Computed values

Q: What does r²SCAN+D3 give for GdAl2 (Fd-3m)?
A: The total magnetic moment per atom is 2.52 Bohr magnetons per atom.
In the lab, GdAl2 (Fd-3m) shows a saturation moment per atom of 2.37 μB (MgCu2 type, single crystal, 4.2 K, induction magnetometry).